Calculated properties

## short-circuited Ir/o-Hf₀.₅Zr₀.₅O₂/Ir heterostructure (polar Pca2_1 phase, all layers (111)-oriented), 6 cation planes thick, ordered alloy, fcc Ir strained to fit the film, abrupt single-domain model, polarization counted from cubic fluorite, with 1/2 H added for each outermost cation at its top interface, polarized away from the top interface
LDA on r2SCAN+rVV10 geometries results
remark: not checked against measurements; includes any change in the interface's reconstruction
hydrogenation energy of the interface relative to the stoichiometric one, referenced to H₂ at 0 K, uncorrected: -0.54 eV per H added

## SiH₂CH₃/Si-terminated NbSi₂(10-12) with an F precoverage of 16.3 nm⁻², lateral cell area: 1.53 nm²
rev-vdW-DF2 results
remark: this method missed its lab check on clean surfaces; the surface itself rearranges; the layer rearranges into a higher form than its reference, and a lower one may exist; the layer has a lower arrangement that the search missed; may include a further rebuilding of the surface
formation energy referenced to gas-phase CH₄, SiH₄ and H₂: 0.65 eV
change in adsorption energy relative to the clean surface (positive = weaker binding): 1.50 eV

## LiF(100), ligand transfer F* + B(NMe2)3 → NMe2* + BF(NMe2)2, which hands NMe2 to a top Li atom (originally bonded to 5 F), 1.18 nm² cell
r2SCAN+rVV10 results
remark: this method missed its lab check on barriers; a lower path may exist; a surface atom is also pulled from its site; the product has a lower form; the saddle may be that of another motion
largest cumulative energy rise from any state to a later one on the reaction and desorption pathway: 3.75 eV

## Pt at the coincidence-site interface formed by Ru(0001) and low (α) quartz SiO₂(0001) with O termination, solute replacing Ru, d = 2.8 Å from the interface plane, solute density 1/0.82 nm⁻², coincidence cell 13:4, twist 13.9°, ε(SiO₂) = -0.9%, -0.9%
r²SCAN results
remark: not checked against measurements; an idealized interface, with no sites tried inside the SiO2
E_seg relative to a substitutional site in bulk Ru (negative if bound): -0.13 eV

## IGZO (InGaZnO₄) in P2/m, complex of a lithium-on-zinc substitution and a magnesium-on-zinc substitution (Li(Zn)–Mg(Zn)), S = 1/2 center in charge state 0, symmetry close to C1, host with ordered rows of Ga and Zn
PBEsol on HSE06 geometries results
N↑ − N↓ summed over all Ga atoms: -0.01 electrons
N↑ − N↓ summed over all In atoms: 0.00 electrons
N↑ − N↓ summed over all Li atoms: 0.00 electrons
N↑ − N↓ summed over all Mg atoms: 0.00 electrons
N↑ − N↓ summed over all O atoms: 0.97 electrons
N↑ − N↓ summed over all Zn atoms: 0.04 electrons

## bare W(110), band of the antisymmetric C-H stretch of CH3 bonded to C (2 modes per cell) at the reacting site after the step EtSH → SEt* + H* (EtSH dissociates at a bond to H), 1.1 nm² cell
PBEsol results
remark: the product may have lower forms
mean bond length ⟨r⟩ of the stretching bonds: 1.104 angstrom

## a-InGaZnO (In:Ga:Zn = 2:3:1), O atom (bonded to 1 In and 3 Ga; 3.00 Å from the defect) at an O vacancy with one H 5.5 Å away (charge +1; as H on metal; the missing O was bonded to 1 In and 2 Ga; the metals nearest to the vacant site are Ga at 1.8 Å, Ga at 2.1 Å, In at 2.3 Å, Ga at 2.8 Å and Ga at 3.3 Å)
r²SCAN results
remark: such values missed their lab check; a learned potential made the glass
¹⁷O C_Q: 2.66 MHz
EFG asymmetry parameter η: 0.67

## O vacancy with added S near the amorphous SiO₂/amorphous InGaZnO₄ interface, at a depth of 6.4 Å in amorphous InGaZnO₄ from interface 1
TASK results
remark: one site in one model; one charge is only metastable; the glass itself may hold the carrier; includes a wider rearrangement of the stack; an unsure charge correction; the same calculation in HSE06 missed its lab check
thermodynamic charge-state transition energy (+5/+4) measured from the valence band top of amorphous InGaZnO₄: -0.39 eV